{"compound": "ordered LaP0.5Sb0.5", "space_group": "P4/mmm", "method": "PBEsol", "E_f [eV/atom]": -1.32}
{"compound": "GaAl3PSb3", "space_group": "R3m", "method": "LDA", "E_f [eV/atom]": -0.20}